| Formula | Space group | System | Functional | Remark | Result |
|---|---|---|---|---|---|
| Cd₃Hg₂S₄Te | R3m | +0.75% biaxial strain in the (10-10) plane | DFT (PBEsol) | - | E_strained − E_unstrained 0.459 meV atom⁻¹; average of the two in-plane principal stresses (tension taken as positive) 0.492 GPa |
| Mo₂TaTiO₆ | R3 | - | DFT (r2SCAN) | doubtful: a missing or small moment may come from starting with too little spin, or none | E_form -2.25 eV per atom |
| Bi₂SnHg | Fm3̄m | - | v2-sregTM | - | electronic DOS in a window of about ±0.4 eV centered on the Fermi energy 0.571 states/eV per atom |
| HfNi₄Si₃ | Cmm2 | - | DFT (PBEsol) | - | cell volume per atom 12.7 A^3/atom |
| Al₂In₃N₃As₂ | Cm | - | PET-OMat-S (machine-learned potential) | without LO-TO splitting | ω_max(Γ) 670 cm-1 |
| Pt₂Ge₂TeSe | P2₁ | -1% uniaxial strain along [010] | hybrid DFT (HSE06) | - | maximum distance from Te to its first-shell neighbors 2.638 Å; average transverse strain 0.203 % |
| InFe₂N | P6₃/mmc | - | SevenNet-0 (machine-learned potential) | - | B_0 59 GPa |
| K2AgCuTe2 | P-6m2 | - | r2SCAN50 | - | computed minimum vertical band gap 3.750 eV |
| Cd₂Mg₂S₃Se | P4/mmm | - | BEEF-vdW | doubtful: the gap is so narrow that the bands may be crossed or inverted | computed electronic band gap 0.08 eV |
| SnAuCu₂ | Cmmm | on the lattice of Cu2InSn | LAK | - | electronic DOS in a window of about ±0.2 eV centered on the Fermi energy 0.340 states/eV per atom |
| chalcopyrite InAuTe₂ | - | - | DFT (r2SCAN) | - | B_0 49 GPa |
| chalcopyrite CdSnAs2 | I-42d | -1% uniaxial strain along [100] | DFT (r2SCAN) | - | cell volume per atom 28.3 A^3/atom |
| NiRhVTa₅ | P1 | P1 order with 58% unlike pairs | r2SCAN+rVV10 | - | computed electronic band gap 0.00 eV |
| Zr3Br2Cl4 | P3m1 | - | rev-vdW-DF2 | - | E_form -1.78 eV per atom |
| BiAu₆Sc | P4/mmm | - | BEEF-vdW | - | E_form -0.24 eV per atom |
| Cs2TcF6 | P-3m1 | +0.75% shear strain between [1-100] and [0001] | DFT (PBEsol) | - | E_strained − E_unstrained 0.034 meV atom⁻¹; τ 0.074 GPa |